[r2SCAN+rVV10] CaIn2O4 (Fd-3m): electron effective mass m* = 0.32 m_0
[r2SCAN] monoclinic Gd5Si2BO13 (Pm), (10-2) surface: surface energy per unit area = 1.43 J/m^2
[r2SCAN+rVV10] tetragonal LiCeCuTe4 (P4/nmm): E_f = -0.88 eV per atom
[r2SCAN] tetragonal Ca8La (I4/mmm): density = 1.98 g/cm3, ΔE vs. competing phases = 28 meV atom⁻¹, cohesive energy per atom = 2.26 eV per atom, density of states at the Fermi level = 0.88 per eV per atom
[HSE06] tetragonal Sr2Fe2OSe2F2 (I4/mmm): calculated minimum direct band gap = 3.09 eV
[r2SCAN] Ta2Fe7 (Fmmm), (101) surface: surface energy per unit area = 2.73 J/m^2
[r2SCAN+rVV10] In3Se2S2 (C2/m): bulk modulus B = 53 GPa
[r2SCAN] α-Ta3P, (120) surface: vacuum work function = 4.06 eV
[LDA] AuCd-type MoIr, (011) surface: surface energy per unit area = 3.28 J/m^2
[r2SCAN, against HSE06's band edges] cubic In4GeSe4 (Pa-3), Be interstitial: donor CTL below the CB minimum = 0.05 eV, trap depth of the deepest defect level, relative to the nearest band edge = 0.05 eV
[the RPA on the volume (on r2SCAN's orbitals)] tetragonal SrIr2Si2 (I4/mmm): RPA atomic volume = 17.67 A^3/atom
[PBEsol] monoclinic Ba3CuGa2 (C2/c): density = 5.39 g/cm3, ΔE vs. competing phases = 21 meV atom⁻¹, density of states at the Fermi level = 0.69 per eV per atom